1. HfN6Nb2Ta3 (space group P3m1), neutral niobium vacancy defect (site 1 of 2), simulation box of 48 atoms: r2SCAN density of states within about 0.4 eV of the Fermi level 0.265 states/eV per atom